Simulation summary

Ge2ClF4 (P1, triclinic) | r2SCAN meta-GGA | computed smallest direct gap 4.41 eV
Bi2O3(SeO4) (P1, triclinic) | r2SCAN meta-GGA | stiffness matrix element C44 35.9 GPa | stiffness matrix element C55 25.2 GPa | stiffness matrix element C66 25.6 GPa | stiffness matrix element C14 0.2 GPa | stiffness matrix element C15 -0.2 GPa | stiffness matrix element C16 8.1 GPa
BaSr2WN4 (Pbca, orthorhombic) | r2SCAN meta-GGA | ⟨V_Bader⟩(Ba) 27.3 Å^3 | ⟨V_Bader⟩(Sr) 18.2 Å^3 | ⟨V_Bader⟩(W) 12.3 Å^3 | ⟨V_Bader⟩(N) 19.6 Å^3
FeGeF6 (P-1) | HSE06 hybrid DFT | computed smallest direct gap 3.57 eV
KAg3O2 (Ibam) | r2SCAN meta-GGA | nearest-neighbour Ag–O distance 2.08 Å | nearest-neighbour K–O distance 2.60 Å
K4CaBr6 (R-3c, rhombohedral) | r2SCAN+rVV10 | in-plane (ab) hole effective mass 5.6 m_e | hole effective mass along the c axis 23 m_e
CrGeON (P4/mmm, tetragonal) | r2SCAN meta-GGA | interband part of Im ε(ω) at a photon energy of 3 eV 5.1 | interband part of Im ε(ω) at a photon energy of 5 eV 10
trigonal GeSb4Te7 | r2SCAN+rVV10 | modulus of rigidity 22.6 GPa | modulus of elasticity in tension 55.4 GPa | negative ratio of transverse to axial strain 0.22 | D_calc 6.35 g/cm^3 | B 31.3 GPa | universal elastic anisotropy index 1.5; vs lab value: density = 6.503 g/cm³ (trigonal, calculated from lattice parameters)